Simulation summary

## Σ9 (111)/(-1-15)[1-10] asymmetric tilt grain boundary in CsCl-type IrAl
LAK + Landauer transport results
remark: the same calculation in r2SCAN missed its lab check on pure metals' clean boundaries; may not be converged
resistance–area product (RA): 14.0 fΩ m²
average reflection probability R for electrons incident from the (111) grain: 79.8 %
average reflection probability R for electrons incident from the (-1-15) grain: 80.0 %
areal Landauer conductance: 0.05710 ×10¹⁵ S/m²

## reaction TiCp2* + H* → Ti(Cp)* + CpH* on Al-terminated Al3Ti(110)
harmonic transition-state theory on rev-vdW-DF2 results
remark: this method missed its lab check on barriers; a lower path, on which other bonds change too, may exist; the barrier may be far too high, as the path may not begin at the reactant's lowest pose; the path may not begin at the reactant's pose; DFT didn't follow the whole path
log10 of the reverse reaction rate per site in s⁻¹ at unit coverages and 300 °C: 3.3

## surface reaction BH$_2$F_ads → BH$_2$_ads + F_ads on single-crystal Ru(0001)
RPBE//rev-vdW-DF2 results
E$_{TS}$ relative to the gas-phase reactant: -0.15 eV

## HCN* dissociation into CH* and N* on the N/Ti-terminated TiN(100) surface
rev-vdW-DF2 results
remark: not checked against measurements
reaction energy at infinite separation of the adsorbed species: 1.70 eV

## gas-phase reaction Al(MeCp)(CH3)2 → AlH(CH3)2 + cyclo[C(CH2)CHCHCHCH]
ωB97M-V//PBE0-D3(BJ) results
remark: this method missed its lab check on main-group barriers; the saddle lies below the separated products; a bond opens before this saddle, over an unknown barrier
transition-state enthalpy relative to reactants at 298 K, one step: 190.9 kJ/mol

## the reaction SiClI3* → SiI3* + Cl* on Si-terminated NbSi2(10-12)
optB88-vdW//rev-vdW-DF2 results
remark: not checked against measurements
reaction energy at infinite separation of the adsorbed species: -1.35 eV

## an isolated pair of neutral Mo and Tl atoms, lowest electronic state found, head-on collision, by centre-of-mass energy
scalar-relativistic CCSD(T) results
remark: not checked against measurements; lacks spin-orbit coupling, which matters here
minimum approach distance at an energy of 1 eV: 2.251 Å
minimum approach distance at an energy of 3 eV: 2.086 Å
minimum approach distance at an energy of 10 eV: 1.829 Å
minimum approach distance at an energy of 30 eV: 1.561 Å
minimum approach distance at an energy of 100 eV: 1.250 Å

## interstitial hydrogen in low-density amorphous InGaZnO$_4$ (4.75 g/cm³), Ga–H configuration (1.53 Å), 2.40 Å between H and the closest O, charge state q = -1
DFT (r2SCAN) results
remark: a learned potential made the glass; this method's wavenumbers just missed their lab check
frequency of the highest harmonic H mode: 2031 cm⁻¹
Bader charge of H: -0.33 e

## product complex (PC) of SiCl$_3$(CH$_2$CH$_2$CH$_3$)(g) + Si(NH$_2$)$_3$(g) → SiCl$_2$(CH$_2$CH$_2$CH$_3$)(g) + SiCl(NH$_2$)$_3$(g), doublet; second reactant: a molecular model of a K centre, which is a threefold Si with an unpaired electron; surface modeled: silicon nitride
ωB97X-D3(BJ) results
Si-Cl internuclear distance for the bond broken in going from reactants to products: 4.54 Å
Mayer bond order of the reaction's scissile Si–Cl bond: 0.00
d(Si–Cl) for the bond formed by the reaction: 2.07 Å
MBO(Si–Cl) for the bond formed during the reaction: 1.09

## gaseous Zr(NMe2)4(SMe2)
PBE0-D3(BJ) results
shortest centre–ligand Zr–N bond length: 2.064 Å
longest Zr–N coordination distance at the Zr center: 2.075 Å
coordination bond length Zr-S, central atom to ligand: 2.950 Å
partial charge on the central Zr from IAO population analysis: 1.34 e
QTAIM charge on the central Zr: 2.40 e

## gas-phase dissociative ionization e⁻ + Me2S2 → CH3SSCH2⁺ (rearranged) + H + 2 e⁻, parent molecule: dimethyl disulfide
PBE0-D3(BJ)//ωB97X-D3(BJ) results
remark: not checked against measurements
thermochemical threshold at 0 K: 10.70 eV

## wurtzite Al0.67Sc0.33N with In on 12.5% of the cation sites, stress-free, one quasi-random Al26Sc16In6N48 cell
DFT (PBEsol) results
remark: the same calculation in r2SCAN+rVV10 missed its lab check
ordinary component of the high-frequency dielectric tensor, E ⊥ c: 5.69
high-frequency relative permittivity ε$_∞$ along c: 6.03